crystal	space group	case	lab value	method	remark	result
La6Sn3S2	I4/mmm	-	-	MACE-MPA-0 (machine-learned potential)	-	formation energy -1.06 eV/atom
Y4SnTe4 (yttrium tin telluride)	C2/m, #12	-	-	MACE-MPA-0 (machine-learned potential)	-	bulk modulus 34 GPa
Ta4ZrC4 (tantalum zirconium carbide)	I4/m, #87	-	-	PET-MAD-S 1.6 (machine-learned potential)	-	shear modulus (Hill average) 119.0 GPa; Young's modulus (Hill average) 304.6 GPa; elastic constant C11 440.8 GPa; elastic constant C12 135.8 GPa; elastic constant C13 101.7 GPa; elastic constant C33 516.4 GPa
In5BiTe9	Cm	-	-	MS-PBEl	doubtful: it includes the strain energy of another functional's geometry	formation energy -0.24 eV/atom
BaBi2	C2/m	-	-	MACE-MPA-0 (machine-learned potential)	-	lowest optical phonon at the zone centre (negative if imaginary) 27.07 cm⁻¹
K2PdH3Cl	Amm2, #38	-	-	DFT (PBEsol)	-	shear modulus (Hill average) 9.65 GPa; Young's modulus (Hill average) 23.01 GPa; median energy of the optical transitions 6.015 eV; Poisson's ratio (Hill average) 0.192; longitudinal speed of sound in a polycrystal 2.983 km/s
MgScTi4Ni6 intermetallic	I4/mmm, #139	uniaxial strain ∥ [110]: -1.6%	-	mBEEF	-	density of states within about 0.4 eV of the Fermi level 0.898 states/eV per atom
ScBiS3 (scandium bismuth sulfide)	R3c, #161	(0001) plane strained biaxially by +2%, remaining dimensions unchanged	-	B3LYP	-	calculated smallest direct gap 2.985 eV
SnPt2MoTe8 (tin platinum molybdenum telluride)	P2/m, #10	-	-	DFT (r2SCAN)	-	density of states within about 0.4 eV of the Fermi level 0.493 states/eV per atom
K2CdCl4 (potassium cadmium chloride)	C2/m, #12	-	-	DFT (r2SCAN)	doubtful	hole mass (harmonic mean over directions) 1.407 m_e
MgHCl	P63/mmc, #194	+0.75% (11-20) biaxial strain	-	DFT (PBEsol)	-	volume 19.7 Å³/atom
TiVB6 (titanium vanadium boride)	Cm, #8	-	-	SOGGA	-	calculated band gap 0.00 eV
MnFe2Co4Pt2	P3m1	+1% biaxial strain in the (0001) plane	-	HISS	-	calculated band gap 0.00 eV
hcp Ar	P63/mmc	-	Ar (solid, Fm-3m): electron mass = 0.45 m_e (from Wannier series of CH3I impurity, impurity exciton spectra)	LDA (VWN)	-	mean electron effective mass 0.60 m_e
Li8Ge (lithium germanide)	I4/mmm, #139	-	-	PET-OMat-S (machine-learned potential)	-	volume 17.4 Å³/atom
PtPd2Mg intermetallic	P4/mmm, #123	-	-	DFT (PBEsol)	-	calculated band gap 0.00 eV